{"formula": "Tutton salt Rb₂Zn(SeO₄)₂·6H₂O", "xc": "HSE06", "calculated electronic band gap [eV]": 6.04}
{"formula": "hexagonal Ni₆SnGe", "sg": "P-6m2, hexagonal", "xc": "HSE06", "calculated electronic band gap [eV]": 0.00}
{"formula": "low-temperature argyrodite Cu₈GeS₆", "xc": "HSE06", "calculated electronic band gap [eV]": 1.81}
{"formula": "Ga2S3", "sg": "P21/c", "xc": "HSE06", "calculated electronic band gap [eV]": 3.49, "expt.": "Ga2S3 (Cc): band gap = 2.8 eV"}
{"formula": "FrCu2ICl2", "sg": "P21/m", "xc": "HSE06", "calculated electronic band gap [eV]": 3.42}
{"formula": "cubic NbMnRuSi", "sg": "F-43m, cubic", "xc": "HSE06", "calculated electronic band gap [eV]": 0.34}
{"formula": "rhombohedral BaHf₄(PO₄)₆", "sg": "R-3, rhombohedral", "xc": "HSE06", "calculated electronic band gap [eV]": 7.01}
{"formula": "Ti4Co2In5", "sg": "P2/m", "xc": "r²SCAN", "calculated electronic band gap [eV]": 0.00}
{"formula": "triclinic C₁₈H₁₂N₂O₄", "sg": "P-1, triclinic", "xc": "HSE06", "calculated electronic band gap [eV]": 4.24}
{"formula": "monoclinic Cs₆Au₂Br₃Cl", "sg": "C2/m, monoclinic", "xc": "r2SCAN+rVV10", "calculated electronic band gap [eV]": 3.47}
{"formula": "tetragonal CoRhIr₂", "sg": "I-4m2, tetragonal", "xc": "HSE06", "calculated electronic band gap [eV]": 0.00}
{"formula": "trigonal Ca₂In₂S₅", "sg": "P-3m1, trigonal", "xc": "r2SCAN+rVV10", "calculated electronic band gap [eV]": 1.11}
{"formula": "hexagonal PbAs₂O₆", "sg": "P6₃/mcm, hexagonal", "xc": "HSE06", "calculated electronic band gap [eV]": 3.96}
{"formula": "tetragonal Cs₂BaU₂Se₇", "sg": "I4/mmm, tetragonal", "xc": "HSE06", "calculated electronic band gap [eV]": 1.41}
{"formula": "tetragonal Fr₂WOCl₅", "sg": "I4mm, tetragonal", "xc": "HSE06", "calculated electronic band gap [eV]": 2.70}
{"formula": "orthorhombic SrMg₁₄FeO₁₆", "sg": "Pmmm, orthorhombic", "xc": "r2SCAN+U", "calculated electronic band gap [eV]": 2.73}
{"formula": "triclinic C₂₀H₁₈O₂", "sg": "P-1, triclinic", "xc": "HSE06", "calculated electronic band gap [eV]": 4.70}
{"formula": "Y4CAsS2", "sg": "I4/mmm", "xc": "r²SCAN", "calculated electronic band gap [eV]": 0.00}
{"formula": "rhombohedral KMgVO₄", "sg": "R-3, rhombohedral", "xc": "r²SCAN", "calculated electronic band gap [eV]": 4.18}
{"formula": "trigonal AgMnVCl₆", "sg": "P-31c, trigonal", "xc": "HSE06", "calculated electronic band gap [eV]": 2.17}
{"formula": "X2-Sc2SiO5", "sg": "C2/c", "xc": "HSE06", "calculated electronic band gap [eV]": 6.43}
{"formula": "monoclinic Sr₂LaPaBi₄", "sg": "P2/m, monoclinic", "xc": "HSE06", "calculated electronic band gap [eV]": 0.45}
{"formula": "rhombohedral Rb₄KTl₃Cl₈", "sg": "R-3m, rhombohedral", "xc": "HSE06", "calculated electronic band gap [eV]": 4.78}
{"formula": "tetragonal Mg₅Zn₄Sn", "sg": "P4/mmm, tetragonal", "xc": "r²SCAN", "calculated electronic band gap [eV]": 0.00}